Relaxed structures from a DFT study of these cases:
- MoO2Cl2 adsorbed on a full inhibitor layer of acetylacetone (enol) (bound by Hacac + OH* → C5H7O2* + H2O; 3.1 per nm²) on amorphous Ta2O5 with 4.7 OH per nm²
- the reaction O-H* + MoO2Cl2 → O-MoO2Cl* + HCl at a full inhibitor layer of acetylacetone (enol) (bound by Hacac + OH* → C5H7O2* + H2O; 3.1 per nm²) on amorphous Ta2O5 with 4.7 OH per nm²
- the reaction [C5H7O2]* + MoO2Cl2 → Cl* + [C5H7O2]MoO2Cl* at a full inhibitor layer of acetylacetone (enol) (bound by Hacac + OH* → C5H7O2* + H2O; 3.1 per nm²) on amorphous Ta2O5 with 4.7 OH per nm²
- MoO2Cl2 adsorbed on a full inhibitor layer of acetylacetone (enol) (bound by Hacac + OH* → C5H7O2* + H2O; 3.1 per nm²), less one molecule per cell, on amorphous Ta2O5 with 4.7 OH per nm²
- the reaction O-H* + MoO2Cl2 → O-MoO2Cl* + HCl at a full inhibitor layer of acetylacetone (enol) (bound by Hacac + OH* → C5H7O2* + H2O; 3.1 per nm²), less one molecule per cell, on amorphous Ta2O5 with 4.7 OH per nm²
- the reaction O-H* + MoO2Cl2 → O-MoOCl2(OH)* at a full inhibitor layer of acetylacetone (enol) (bound by Hacac + OH* → C5H7O2* + H2O; 3.1 per nm²), less one molecule per cell, on amorphous Ta2O5 with 4.7 OH per nm²
- the reaction [C5H7O2]* + MoO2Cl2 → Cl* + [C5H7O2]MoO2Cl* at a full inhibitor layer of acetylacetone (enol) (bound by Hacac + OH* → C5H7O2* + H2O; 3.1 per nm²), less one molecule per cell, on amorphous Ta2O5 with 4.7 OH per nm²

They can include metastable forms and reference structures, such as a clean host or a free molecule. Learned potentials proposed many of the starting structures, and made any amorphous part.

A slab (C15Cl2H30MoO71Ta24), relaxed in r2SCAN+rVV10 with the first 49 atoms held:
143
Lattice="11.1278 0 0 -0.443 11.4116 0 0 0 27.5" pbc="T T F"
H 3.724 9.519 6
H 2.882 7.387 6.176
O 2.842 9.295 6.318
O 2.924 6.495 6.567
H 0.595 9.244 6.573
H 1.854 0.684 7.546
O 0.745 9.534 7.479
H 6.773 5.905 7.679
O 9.882 7.999 7.74
O 7.698 6.181 7.752
O 4.599 10.291 7.785
O 2.536 0.328 8.125
O 4.84 5.154 8.054
Ta 2.679 9.712 8.248
Ta 3.183 6.081 8.387
O 7.596 0.341 8.471
O 9.711 10.951 8.577
H 5.228 4.593 8.747
O 1.61 5.16 8.701
O 10.525 2.332 8.774
O 10.202 5.142 8.752
Ta 9.133 6.652 8.841
O 3.209 7.957 8.753
Ta 5.841 0.005 9.033
O 1.934 2.64 8.963
Ta 10.502 9.309 9.037
O 4.866 1.625 9.154
Ta 9.224 1.087 9.33
Ta 0.371 3.85 9.551
O 7.918 2.576 9.663
O 1.227 9.525 9.707
Ta 3.028 1.444 9.814
O 8.508 8.423 9.819
O 3.427 10.754 9.916
O -0.254 7.551 10.129
O 3.652 5.793 10.381
O 8.093 5.995 10.474
O 5.946 4.169 10.618
O 5.814 10.594 10.649
Ta 7.89 4.029 10.814
O 9.86 3.814 10.904
O 9.649 0.663 11.041
O 5.704 8.032 10.97
O 10.435 9.963 11.014
O 1.763 1.004 11.234
O 3.557 2.826 11.165
O 1.224 3.877 11.188
Ta 7.494 7.897 11.373
O 2.809 8.551 11.393
Ta 4.341 4.615 11.552
Ta 0.815 8.442 11.565
Ta 4.319 9.603 11.629
Ta 0.245 0.012 12.196
O -0.069 2.029 12.536
O 7.724 9.393 12.495
O 7.979 3.5 12.565
O 1.382 6.792 12.576
Ta 1.954 2.703 12.699
O 1.016 9.985 12.686
O 3.732 11.091 12.677
O 10.328 8.045 12.793
O 5.379 5.531 12.885
Ta 10.002 3.565 12.996
O 2.939 4.586 12.975
O 9.928 5.417 12.996
O 7.721 6.833 13.036
O 4.771 8.811 13.341
O 3.625 2.25 13.588
O 1.61 0.872 13.682
O 9.803 11.047 13.705
O 0.757 3.923 13.784
Ta 1.762 5.768 14.074
Ta 9.672 6.961 14.134
O 7.385 0.089 14.189
Ta 8.283 10.148 14.175
Ta 3.407 0.473 14.301
Ta 6.53 5.882 14.336
O 9.292 3.144 14.718
O 2.967 7.046 14.817
O 0.161 6.465 15.011
O 8.741 8.47 14.982
O 3.017 10.013 15.003
O 6.408 4.152 15.122
Ta 4.158 8.532 15.105
O 8.353 5.704 15.237
O 5.053 0.761 15.424
O 5.617 7.044 15.386
O 2.424 4.393 15.676
O 5.804 9.621 15.769
Ta 6.752 0.365 15.995
O 2.546 1.292 15.996
Ta 8.074 3.79 16.022
O 8.204 10.8 16.145
O 7.486 2.038 16.491
H 6.284 9.113 16.45
H 1.225 7.824 16.645
C 2.996 4.246 16.799
H 1.239 9.559 16.801
H 8.387 10.172 16.868
C 2.967 1.699 17.135
H 4.453 5.751 17.116
O 9.652 4.141 17.226
O 3.729 8.557 17.156
H 2.801 6.299 17.289
C 1.354 8.63 17.37
C 3.207 3.026 17.481
C 3.469 5.474 17.507
O 7.135 4.636 17.693
H 0.656 5.599 17.69
H 3.176 11.174 17.68
O 5.983 11.18 17.874
C 2.726 8.62 17.962
H 5.265 10.525 17.959
H 0.574 8.579 18.128
C 3.174 0.632 18.165
C 9.897 4.897 18.247
Cl 7.744 8.669 18.258
H 2.194 0.318 18.541
H 3.629 3.148 18.47
C 0.209 5.089 18.548
H 0.704 4.118 18.626
H 3.554 5.331 18.583
C 7.54 5.284 18.719
H 3.791 0.95 19.002
C 8.896 5.485 18.998
H 5.829 6.475 19.062
C 2.884 8.681 19.345
O 8.807 0 19.444
O 5.129 9.332 19.413
H 0.373 5.673 19.451
C 6.483 5.808 19.628
H 9.166 6.092 19.849
Mo 7.033 10.439 19.795
H 1.991 8.567 19.945
H 5.88 4.969 19.984
C 4.083 8.967 20.029
H 6.904 6.353 20.47
Cl 6.082 0.623 20.786
O 7.457 9.56 21.17
C 4.12 8.898 21.522
H 5.027 8.378 21.833
H 3.241 8.411 21.938
H 4.198 9.913 21.921

A slab (C15Cl2H30MoO71Ta24), relaxed in r2SCAN+rVV10 with the first 49 atoms held:
143
Lattice="11.1278 0 0 -0.443 11.4116 0 0 0 27.5" pbc="T T F"
H 3.724 9.519 6
H 2.882 7.387 6.176
O 2.842 9.295 6.318
O 2.924 6.495 6.567
H 0.595 9.244 6.573
H 1.854 0.684 7.546
O 0.745 9.534 7.479
H 6.773 5.905 7.679
O 9.882 7.999 7.74
O 7.698 6.181 7.752
O 4.599 10.291 7.785
O 2.536 0.328 8.125
O 4.84 5.154 8.054
Ta 2.679 9.712 8.248
Ta 3.183 6.081 8.387
O 7.596 0.341 8.471
O 9.711 10.951 8.577
H 5.228 4.593 8.747
O 1.61 5.16 8.701
O 10.525 2.332 8.774
O 10.202 5.142 8.752
Ta 9.133 6.652 8.841
O 3.209 7.957 8.753
Ta 5.841 0.005 9.033
O 1.934 2.64 8.963
Ta 10.502 9.309 9.037
O 4.866 1.625 9.154
Ta 9.224 1.087 9.33
Ta 0.371 3.85 9.551
O 7.918 2.576 9.663
O 1.227 9.525 9.707
Ta 3.028 1.444 9.814
O 8.508 8.423 9.819
O 3.427 10.754 9.916
O -0.254 7.551 10.129
O 3.652 5.793 10.381
O 8.093 5.995 10.474
O 5.946 4.169 10.618
O 5.814 10.594 10.649
Ta 7.89 4.029 10.814
O 9.86 3.814 10.904
O 9.649 0.663 11.041
O 5.704 8.032 10.97
O 10.435 9.963 11.014
O 1.763 1.004 11.234
O 3.557 2.826 11.165
O 1.224 3.877 11.188
Ta 7.494 7.897 11.373
O 2.809 8.551 11.393
Ta 4.342 4.618 11.552
Ta 0.813 8.443 11.565
Ta 4.319 9.607 11.637
Ta 0.248 0.013 12.192
O -0.07 2.027 12.531
O 7.75 9.392 12.485
O 7.979 3.484 12.56
O 1.37 6.79 12.565
Ta 1.953 2.705 12.697
O 1.016 9.987 12.687
O 3.729 11.096 12.679
O 10.323 8.048 12.801
O 5.367 5.557 12.877
Ta 10 3.556 12.994
O 2.937 4.588 12.973
O 9.916 5.412 12.986
O 7.71 6.836 13.036
O 4.776 8.828 13.363
O 3.624 2.258 13.589
O 1.61 0.88 13.687
O 9.816 11.058 13.711
O 0.749 3.925 13.775
Ta 1.761 5.771 14.064
Ta 9.668 6.943 14.129
Ta 8.316 10.12 14.172
O 6.901 11.394 14.193
Ta 3.408 0.483 14.307
Ta 6.512 5.902 14.336
O 9.29 3.137 14.717
O 2.959 7.046 14.801
O 0.154 6.455 15.01
O 8.742 8.451 14.99
O 3.002 10.023 14.996
O 6.386 4.15 15.069
Ta 4.144 8.542 15.121
O 8.329 5.698 15.229
O 5.041 0.777 15.429
O 5.599 7.06 15.398
O 2.399 4.384 15.661
O 5.689 9.65 15.925
Ta 6.727 0.311 15.993
O 2.551 1.291 16.017
Ta 8.031 3.769 15.991
O 8.208 10.795 16.12
O 7.448 2.017 16.444
H 1.032 7.998 16.546
H 6.187 9.155 16.623
H 1.181 9.731 16.674
C 2.911 4.26 16.814
H 8.561 10.385 16.924
O 3.554 8.501 17.144
C 2.957 1.712 17.156
O 9.551 4.192 17.243
H 4.28 5.835 17.168
H 2.6 6.3 17.287
C 1.196 8.807 17.262
C 3.138 3.049 17.506
C 3.3 5.511 17.533
O 7.01 4.57 17.642
H 0.471 5.79 17.6
H 3.439 11.308 17.766
C 2.543 8.688 17.898
O 6.17 11.248 17.938
O 7.114 8.67 17.974
H 0.39 8.837 17.995
C 3.218 0.656 18.185
C 9.736 5.056 18.191
H 2.271 0.163 18.421
H 3.521 3.189 18.509
C 0.032 5.342 18.496
H 6.58 0.584 18.555
C 7.36 5.3 18.631
H 3.357 5.381 18.612
H 0.567 4.405 18.67
C 8.693 5.651 18.877
H 5.686 6.516 19.014
H 3.652 1.045 19.104
Cl 9.017 10.646 19.228
H 0.152 6.013 19.343
C 2.658 8.778 19.296
O 4.948 9.118 19.344
Mo 6.92 9.571 19.428
C 6.265 5.747 19.534
H 5.599 4.905 19.726
H 8.909 6.333 19.687
H 1.743 8.774 19.872
C 3.856 8.955 19.99
H 6.644 6.166 20.461
O 7.33 8.506 20.668
Cl 6.642 0.055 20.825
C 3.892 8.986 21.479
H 4.698 8.339 21.832
H 4.149 9.995 21.808
H 2.944 8.681 21.916

A slab (C15H30O69Ta24), relaxed in r2SCAN+rVV10 with the first 49 atoms held:
138
Lattice="11.1278 0 0 -0.443 11.4116 0 0 0 30" pbc="T T F"
H 3.724 9.519 6
H 2.882 7.387 6.176
O 2.842 9.295 6.318
O 2.924 6.495 6.567
H 0.595 9.244 6.573
H 1.854 0.684 7.546
O 0.745 9.534 7.479
H 6.773 5.905 7.679
O 9.882 7.999 7.74
O 7.698 6.181 7.752
O 4.599 10.291 7.785
O 2.536 0.328 8.125
O 4.84 5.154 8.054
Ta 2.679 9.712 8.248
Ta 3.183 6.081 8.387
O 7.596 0.341 8.471
O 9.711 10.951 8.577
H 5.228 4.593 8.747
O 1.61 5.16 8.701
O 10.525 2.332 8.774
O 10.202 5.142 8.752
Ta 9.133 6.652 8.841
O 3.209 7.957 8.753
Ta 5.841 0.005 9.033
O 1.934 2.64 8.963
Ta 10.502 9.309 9.037
O 4.866 1.625 9.154
Ta 9.224 1.087 9.33
Ta 0.371 3.85 9.551
O 7.918 2.576 9.663
O 1.227 9.525 9.707
Ta 3.028 1.444 9.814
O 8.508 8.423 9.819
O 3.427 10.754 9.916
O -0.254 7.551 10.129
O 3.652 5.793 10.381
O 8.093 5.995 10.474
O 5.946 4.169 10.618
O 5.814 10.594 10.649
Ta 7.89 4.029 10.814
O 9.86 3.814 10.904
O 9.649 0.663 11.041
O 5.704 8.032 10.97
O 10.435 9.963 11.014
O 1.763 1.004 11.234
O 3.557 2.826 11.165
O 1.224 3.877 11.188
Ta 7.494 7.897 11.373
O 2.809 8.551 11.393
Ta 4.343 4.614 11.551
Ta 0.815 8.446 11.562
Ta 4.316 9.62 11.637
Ta 0.232 0.012 12.205
O -0.072 2.028 12.509
O 1.359 6.767 12.534
O 7.75 9.379 12.506
O 7.981 3.526 12.569
Ta 1.953 2.689 12.691
O 1.009 9.988 12.69
O 3.692 11.1 12.666
O 10.337 8.057 12.81
O 5.391 5.515 12.891
Ta 10.023 3.567 12.974
O 2.945 4.572 12.969
O 9.965 5.423 12.988
O 7.743 6.821 13.025
O 4.841 8.909 13.369
O 3.592 2.236 13.607
O 1.574 0.872 13.68
O 9.779 11.072 13.724
O 0.764 3.907 13.785
Ta 1.768 5.768 14.035
Ta 9.705 6.946 14.141
Ta 8.291 10.112 14.195
O 6.875 11.356 14.248
Ta 3.363 0.445 14.309
Ta 6.558 5.89 14.323
O 9.301 3.09 14.672
O 3.037 7.011 14.665
O 0.195 6.477 15.024
O 8.752 8.433 15.005
O 2.96 9.987 14.986
Ta 4.145 8.535 15.094
O 6.405 4.163 15.151
O 8.381 5.667 15.222
O 5.686 7.124 15.316
O 4.986 0.786 15.411
O 2.441 4.397 15.692
O 2.46 1.205 16.018
Ta 8.08 3.722 15.968
Ta 6.636 0.284 16.057
O 5.526 9.708 16.11
O 8.102 10.656 16.216
O 7.504 1.977 16.399
C 3.139 4.172 16.719
H 3.935 6.151 16.713
H 8.244 9.969 16.875
O 3.551 8.241 17.004
H 5.699 9.252 16.994
C 2.884 1.639 17.147
O 9.759 4.057 17.11
C 3.916 5.284 17.349
H 1.238 9.447 17.282
C 3.226 2.95 17.435
H 0.803 5.485 17.461
H 4.934 4.954 17.554
H 1.089 7.749 17.656
O 7.266 4.477 17.75
H 3.322 11.267 17.881
O 6.413 0.1 17.995
C 1.495 8.691 18.031
C 10.052 4.818 18.1
C 2.987 8.595 18.103
C 3.045 0.604 18.215
C 0.376 5.007 18.347
H 3.459 5.562 18.305
H 2.087 0.099 18.359
H 3.713 3.067 18.396
H 0.867 4.033 18.427
O 5.925 8.617 18.439
H 6.884 0.736 18.538
C 7.726 5.151 18.735
C 9.086 5.408 18.909
H 1.04 8.945 18.986
H 3.388 1.017 19.161
H 0.575 5.608 19.232
H 6.176 6.474 19.227
C 3.697 8.862 19.253
C 5.124 8.846 19.364
C 6.716 5.653 19.708
H 9.402 6.01 19.748
H 5.995 4.866 19.93
H 3.131 9.124 20.138
H 7.174 6.02 20.624
C 5.688 9.151 20.732
H 6.739 8.87 20.77
H 5.614 10.231 20.895
H 5.13 8.659 21.529

A slab (C15H30O69Ta24), relaxed in r2SCAN+rVV10 with the first 49 atoms held:
138
Lattice="11.1278 0 0 -0.443 11.4116 0 0 0 30" pbc="T T F"
H 3.724 9.519 6
H 2.882 7.387 6.176
O 2.842 9.295 6.318
O 2.924 6.495 6.567
H 0.595 9.244 6.573
H 1.854 0.684 7.546
O 0.745 9.534 7.479
H 6.773 5.905 7.679
O 9.882 7.999 7.74
O 7.698 6.181 7.752
O 4.599 10.291 7.785
O 2.536 0.328 8.125
O 4.84 5.154 8.054
Ta 2.679 9.712 8.248
Ta 3.183 6.081 8.387
O 7.596 0.341 8.471
O 9.711 10.951 8.577
H 5.228 4.593 8.747
O 1.61 5.16 8.701
O 10.525 2.332 8.774
O 10.202 5.142 8.752
Ta 9.133 6.652 8.841
O 3.209 7.957 8.753
Ta 5.841 0.005 9.033
O 1.934 2.64 8.963
Ta 10.502 9.309 9.037
O 4.866 1.625 9.154
Ta 9.224 1.087 9.33
Ta 0.371 3.85 9.551
O 7.918 2.576 9.663
O 1.227 9.525 9.707
Ta 3.028 1.444 9.814
O 8.508 8.423 9.819
O 3.427 10.754 9.916
O -0.254 7.551 10.129
O 3.652 5.793 10.381
O 8.093 5.995 10.474
O 5.946 4.169 10.618
O 5.814 10.594 10.649
Ta 7.89 4.029 10.814
O 9.86 3.814 10.904
O 9.649 0.663 11.041
O 5.704 8.032 10.97
O 10.435 9.963 11.014
O 1.763 1.004 11.234
O 3.557 2.826 11.165
O 1.224 3.877 11.188
Ta 7.494 7.897 11.373
O 2.809 8.551 11.393
Ta 4.341 4.614 11.551
Ta 0.813 8.447 11.564
Ta 4.322 9.598 11.639
Ta 0.24 0.014 12.2
O -0.07 2.028 12.519
O 7.737 9.382 12.507
O 7.982 3.521 12.569
O 1.378 6.788 12.563
Ta 1.955 2.695 12.698
O 1.023 9.994 12.68
O 3.706 11.079 12.681
O 10.339 8.058 12.806
O 5.383 5.535 12.873
Ta 10.02 3.572 12.977
O 2.945 4.58 12.976
O 9.955 5.426 12.981
O 7.739 6.824 13.02
O 4.8 8.851 13.37
O 3.605 2.232 13.592
O 1.587 0.876 13.688
O 9.817 11.047 13.728
O 0.759 3.918 13.781
Ta 1.764 5.771 14.059
Ta 9.692 6.952 14.137
O 7.417 0.056 14.206
Ta 8.303 10.128 14.186
Ta 3.381 0.446 14.302
Ta 6.55 5.886 14.312
O 9.311 3.12 14.69
O 2.991 7.017 14.786
O 0.175 6.465 15.024
O 8.746 8.436 14.993
O 2.983 9.993 15.039
O 6.405 4.146 15.102
Ta 4.151 8.531 15.122
O 8.365 5.681 15.219
O 5.663 7.083 15.33
O 5.021 0.793 15.372
O 2.414 4.353 15.666
O 5.644 9.718 15.93
Ta 6.68 0.31 16.004
O 2.521 1.262 16.015
Ta 8.064 3.744 15.965
O 8.124 10.658 16.201
O 7.522 1.997 16.421
H 6.022 9.192 16.718
C 2.972 4.218 16.791
H 8.184 9.941 16.847
H 4.446 5.709 17.088
O 3.819 8.314 17.127
C 2.92 1.676 17.154
O 9.658 4.137 17.182
H 2.807 6.287 17.236
C 3.159 3.005 17.495
C 3.457 5.453 17.48
H 0.554 5.816 17.575
O 7.118 4.51 17.697
H 3.404 11.301 17.83
O 6.432 0.074 17.939
O 6.651 8.594 17.957
H 1.62 9.146 18.049
C 3.117 0.615 18.194
C 9.88 4.94 18.16
H 2.167 0.092 18.328
H 0.757 4.3 18.431
C 0.184 5.23 18.423
C 3.658 8.62 18.363
H 6.803 0.779 18.475
H 3.563 3.138 18.491
H 3.536 5.328 18.559
C 7.519 5.179 18.705
C 2.224 8.651 18.811
C 8.863 5.491 18.929
H 1.859 7.623 18.889
C 6.081 8.824 19.044
H 3.456 1.01 19.149
H 5.743 6.233 19.168
H 0.333 5.783 19.348
C 4.673 8.852 19.271
C 6.462 5.587 19.675
H 9.124 6.113 19.773
H 2.098 9.143 19.773
H 5.919 4.697 20
H 7.912 8.58 20.119
C 6.966 9.108 20.233
H 7.183 10.18 20.227
H 4.358 9.088 20.279
H 6.871 6.106 20.539
H 6.499 8.86 21.186

A slab (C15Cl2H30MoO71Ta24), relaxed in r2SCAN+rVV10 with the first 49 atoms held:
143
Lattice="11.1278 0 0 -0.443 11.4116 0 0 0 27.5" pbc="T T F"
H 3.724 9.519 6
H 2.882 7.387 6.176
O 2.842 9.295 6.318
O 2.924 6.495 6.567
H 0.595 9.244 6.573
H 1.854 0.684 7.546
O 0.745 9.534 7.479
H 6.773 5.905 7.679
O 9.882 7.999 7.74
O 7.698 6.181 7.752
O 4.599 10.291 7.785
O 2.536 0.328 8.125
O 4.84 5.154 8.054
Ta 2.679 9.712 8.248
Ta 3.183 6.081 8.387
O 7.596 0.341 8.471
O 9.711 10.951 8.577
H 5.228 4.593 8.747
O 1.61 5.16 8.701
O 10.525 2.332 8.774
O 10.202 5.142 8.752
Ta 9.133 6.652 8.841
O 3.209 7.957 8.753
Ta 5.841 0.005 9.033
O 1.934 2.64 8.963
Ta 10.502 9.309 9.037
O 4.866 1.625 9.154
Ta 9.224 1.087 9.33
Ta 0.371 3.85 9.551
O 7.918 2.576 9.663
O 1.227 9.525 9.707
Ta 3.028 1.444 9.814
O 8.508 8.423 9.819
O 3.427 10.754 9.916
O -0.254 7.551 10.129
O 3.652 5.793 10.381
O 8.093 5.995 10.474
O 5.946 4.169 10.618
O 5.814 10.594 10.649
Ta 7.89 4.029 10.814
O 9.86 3.814 10.904
O 9.649 0.663 11.041
O 5.704 8.032 10.97
O 10.435 9.963 11.014
O 1.763 1.004 11.234
O 3.557 2.826 11.165
O 1.224 3.877 11.188
Ta 7.494 7.897 11.373
O 2.809 8.551 11.393
Ta 4.344 4.619 11.552
Ta 0.813 8.441 11.563
Ta 4.318 9.609 11.64
Ta 0.248 0.009 12.198
O -0.062 2.025 12.536
O 7.744 9.402 12.477
O 7.979 3.484 12.559
O 1.362 6.782 12.554
Ta 1.96 2.698 12.696
O 1.008 9.98 12.694
O 3.741 11.097 12.689
O 10.318 8.047 12.796
O 5.367 5.558 12.878
Ta 10.001 3.556 12.993
O 2.939 4.58 12.971
O 9.92 5.412 12.989
O 7.711 6.837 13.034
O 4.775 8.82 13.362
O 3.642 2.256 13.593
O 1.628 0.873 13.683
O 9.792 11.075 13.704
O 0.754 3.918 13.775
Ta 1.749 5.761 14.055
Ta 9.663 6.948 14.127
Ta 8.29 10.134 14.167
Ta 3.427 0.494 14.323
Ta 6.511 5.902 14.339
O 6.851 11.361 14.252
O 9.288 3.148 14.713
O 2.967 7.029 14.768
O 0.151 6.459 15.005
O 8.723 8.46 14.977
O 3 10.019 14.993
O 6.382 4.161 15.083
Ta 4.123 8.53 15.111
O 8.333 5.704 15.225
O 5.603 7.064 15.404
O 5.032 0.734 15.515
O 2.399 4.395 15.663
O 2.532 1.311 16.001
Ta 8.036 3.778 15.998
O 5.688 9.606 15.962
Ta 6.732 0.301 16.089
O 8.22 10.813 16.126
O 7.446 2.031 16.433
H 6.246 9.005 16.487
H 0.947 7.864 16.639
H 1.071 9.605 16.615
C 2.94 4.265 16.803
H 8.735 10.574 16.912
C 2.934 1.725 17.145
H 4.31 5.854 17.092
O 3.47 8.457 17.099
O 9.581 4.128 17.238
H 2.638 6.292 17.33
C 1.117 8.733 17.279
C 3.155 3.053 17.494
C 3.362 5.507 17.515
O 7.062 4.656 17.634
H 0.585 5.584 17.643
H 3.384 11.323 17.767
C 2.487 8.694 17.872
H 0.335 8.816 18.032
O 6.256 11.322 18.024
C 3.147 0.663 18.173
C 9.812 4.946 18.216
O 7.35 8.449 18.206
H 2.19 0.165 18.356
H 3.561 3.181 18.489
C 0.12 5.144 18.529
C 7.45 5.347 18.636
H 3.492 5.356 18.585
H 0.604 4.178 18.686
C 8.803 5.582 18.912
H 5.707 6.5 18.939
H 6.421 1.177 19.012
H 3.543 1.046 19.11
O 4.945 9.352 19.062
Mo 6.924 9.83 19.104
Cl 9.049 10.895 19.074
C 2.668 8.96 19.239
H 0.276 5.793 19.389
C 6.382 5.875 19.527
H 9.06 6.231 19.736
C 3.893 9.335 19.791
H 5.806 5.028 19.907
H 1.786 9.052 19.856
Cl 6.191 2.044 20.004
H 6.787 6.457 20.351
O 6.988 9.525 20.773
C 3.986 9.801 21.206
H 4.33 10.84 21.221
H 4.745 9.223 21.736
H 3.03 9.725 21.717

A slab (C15ClH29MoO71Ta24), relaxed in r2SCAN+rVV10 with the first 49 atoms held:
141
Lattice="11.1278 0 0 -0.443 11.4116 0 0 0 27.5" pbc="T T F"
H 3.724 9.519 6
H 2.882 7.387 6.176
O 2.842 9.295 6.318
O 2.924 6.495 6.567
H 0.595 9.244 6.573
H 1.854 0.684 7.546
O 0.745 9.534 7.479
H 6.773 5.905 7.679
O 9.882 7.999 7.74
O 7.698 6.181 7.752
O 4.599 10.291 7.785
O 2.536 0.328 8.125
O 4.84 5.154 8.054
Ta 2.679 9.712 8.248
Ta 3.183 6.081 8.387
O 7.596 0.341 8.471
O 9.711 10.951 8.577
H 5.228 4.593 8.747
O 1.61 5.16 8.701
O 10.525 2.332 8.774
O 10.202 5.142 8.752
Ta 9.133 6.652 8.841
O 3.209 7.957 8.753
Ta 5.841 0.005 9.033
O 1.934 2.64 8.963
Ta 10.502 9.309 9.037
O 4.866 1.625 9.154
Ta 9.224 1.087 9.33
Ta 0.371 3.85 9.551
O 7.918 2.576 9.663
O 1.227 9.525 9.707
Ta 3.028 1.444 9.814
O 8.508 8.423 9.819
O 3.427 10.754 9.916
O -0.254 7.551 10.129
O 3.652 5.793 10.381
O 8.093 5.995 10.474
O 5.946 4.169 10.618
O 5.814 10.594 10.649
Ta 7.89 4.029 10.814
O 9.86 3.814 10.904
O 9.649 0.663 11.041
O 5.704 8.032 10.97
O 10.435 9.963 11.014
O 1.763 1.004 11.234
O 3.557 2.826 11.165
O 1.224 3.877 11.188
Ta 7.494 7.897 11.373
O 2.809 8.551 11.393
Ta 4.344 4.618 11.551
Ta 0.81 8.442 11.567
Ta 4.318 9.611 11.636
Ta 0.233 0.012 12.205
O -0.071 2.027 12.519
O 7.747 9.383 12.502
O 7.981 3.502 12.563
O 1.375 6.779 12.561
Ta 1.956 2.69 12.691
O 1.007 9.987 12.691
O 3.715 11.086 12.681
O 10.335 8.051 12.804
O 5.373 5.557 12.872
Ta 10.012 3.564 12.983
O 2.946 4.571 12.975
O 9.949 5.42 12.967
O 7.731 6.827 13.022
O 4.82 8.861 13.377
O 3.608 2.228 13.594
O 1.587 0.87 13.683
O 9.775 11.076 13.718
O 0.758 3.913 13.776
Ta 1.761 5.752 14.054
Ta 9.688 6.933 14.129
Ta 8.295 10.106 14.196
Ta 3.376 0.454 14.317
Ta 6.534 5.898 14.323
O 6.839 11.317 14.258
O 9.305 3.146 14.698
O 2.978 7.016 14.777
O 0.169 6.444 15.017
O 8.752 8.435 14.994
O 2.958 9.982 14.98
O 6.395 4.16 15.081
Ta 4.132 8.521 15.099
O 8.359 5.692 15.206
O 4.993 0.781 15.45
O 5.637 7.083 15.367
O 2.414 4.349 15.662
O 2.489 1.234 16.014
Ta 8.05 3.758 15.986
Ta 6.663 0.308 16.056
O 5.543 9.684 16.102
O 8.131 10.673 16.195
O 7.47 2.014 16.379
C 2.989 4.194 16.781
H 1.17 9.499 16.848
H 1.057 7.758 16.86
H 8.381 10.031 16.875
H 4.473 5.679 17.035
H 5.493 9.401 17.035
O 3.603 8.397 17.105
C 2.91 1.651 17.151
O 9.624 4.101 17.212
H 2.839 6.246 17.276
C 3.169 2.977 17.478
H 0.738 5.435 17.522
C 3.505 5.414 17.47
C 1.275 8.621 17.495
O 7.129 4.719 17.603
H 3.343 11.239 17.784
O 6.515 0.063 17.988
C 2.688 8.584 17.98
C 9.897 5.02 18.077
C 3.119 0.592 18.187
H 0.554 8.686 18.308
H 2.158 0.111 18.391
C 0.206 5.139 18.429
C 7.564 5.594 18.433
H 3.589 3.106 18.467
H 3.635 5.273 18.54
H 5.946 6.945 18.5
C 8.925 5.832 18.64
H 0.596 4.16 18.713
O 7.996 9.268 18.93
H 3.534 0.977 19.116
O 5.275 9.328 19.104
H 0.385 5.867 19.218
C 6.533 6.343 19.2
Cl 9.162 0.861 19.251
H 9.216 6.6 19.341
C 2.999 8.748 19.324
Mo 7.079 10.649 19.343
H 5.848 5.637 19.673
C 4.272 9.069 19.844
H 6.975 7.007 19.938
H 2.18 8.721 20.03
O 6.7 10.731 20.995
C 4.399 9.143 21.337
H 5.331 8.68 21.657
H 4.453 10.183 21.663
H 3.553 8.66 21.822
